| compound | space group | case | functional | remark | result |
|---|---|---|---|---|---|
| HfN5Nb4 | Immm, orthorhombic | at 10 GPa | GGA-PBEsol | - | density of states within about 0.2 eV of the Fermi level 0.336 states/eV per atom |
| AlBa2O6Ta | P4/mmm, tetragonal | - | GGA-PBE | - | bulk modulus 156 GPa |
| S3SeSnV | P21/m, monoclinic | - | PBE+D3(BJ) | - | net magnetic moment 0.14 μB per atom |
| Ni4Pd3Si | Pm, monoclinic | - | GGA-PBEsol | - | formation energy -0.19 eV per atom |
| FeH6MgPb | F-43m, cubic | at 8 GPa | HSEsol | - | calculated smallest direct gap 2.205 eV |
| Cd3Se4Sr | Pm-3m, cubic | - | PET-OMat-S (machine-learned potential) | - | volume 25.9 Å³ per atom |
| CaO2OsS | P4/mmm, tetragonal | - | AM05 | - | density of states within about 0.2 eV of the Fermi level 0.419 states/eV per atom |
| Ge5Si4Sn | Cm, monoclinic | [001] axis strained uniaxially by +1.6% | HSE | - | calculated smallest direct gap 1.183 eV |
| B5N6Sc | P-6m2, hexagonal | - | PET-OMat-S (machine-learned potential) | doubtful: it includes the strain energy of another functional's geometry | formation energy -0.14 eV per atom |
| TeSO6 | R-3 | at 1.5 GPa | GGA-PBEsol | - | static dielectric constant 20.8 |
| Cu2NiAl | F-43m | - | GGA-PBE | - | density 7.294 g/cm³; mean distance to the nearest neighbour 2.506 Å; lattice constant a 5.786 Å; mean distance from the Al site to its 8 nearest neighbours 2.506 Å |
| tetragonal O3W | P4/ncc, tetragonal | - | GGA-PBEsol | doubtful | hole mass (harmonic mean over directions) 1.754 m_e |
| HgSnSTe | P4/mmm | - | DFT-LDA | - | formation energy -0.18 eV per atom |
| GeN8Si5 | Pm, monoclinic | under biaxial strain of +1% in the (001) plane | GGA-PBE | - | hole mass (harmonic mean over directions) 1.074 m_e; mean in-plane stress, positive in tension 4.209 GPa |
| SeSn2Te3 | P3m1, trigonal | - | LAK | doubtful: it includes the strain energy of another functional's geometry | formation energy 0.11 eV per atom |
| HgMg5O6 | C2/m, monoclinic | - | MACE-MPA-0 (machine-learned potential) | - | bulk modulus 140 GPa |
| GeSiTi2 | P-6m2, hexagonal | under biaxial strain of +2% in the (11-20) plane | rSCAN | doubtful | density of states within about 0.2 eV of the Fermi level 0.362 states/eV per atom |
| KCo2Mg9 | P6/mmm | on the lattice of KCo2In9 | LAK | - | density of states within about 0.4 eV of the Fermi level 0.661 states/eV per atom |
| Ga2HgS4 | Ama2, orthorhombic | - | PET-MAD-S 1.6+D3(BJ) (machine-learned potential) | - | transverse speed of sound in a polycrystal 2.005 km/s; elastic Debye temperature 236.4 K |
| Ge3N8Si3 | Cc, monoclinic | +3% (001) biaxial strain, out-of-plane dimension fixed | GLLB-SC | - | calculated smallest direct gap 4.134 eV |
| Al3CoTiW | Amm2, orthorhombic | - | GGA-PBEsol | - | volume 14.1 Å³ per atom |
| TiTaC2 | P2/m | - | r²SCAN | - | shortest distance from Ti to its first shell of neighbours 2.164 Å; longest distance from Ti to its first shell of neighbours 2.225 Å |
| C3Ge2Si4Sn | P3m1, trigonal | - | GFN1-xTB (tight binding) | - | lowest optical phonon at the zone centre (negative if imaginary) 31.20 cm⁻¹ |
| CoNiSi2 | P21, monoclinic | - | PET-MAD-S 1.6 (machine-learned potential) | - | volume 10.7 Å³ per atom |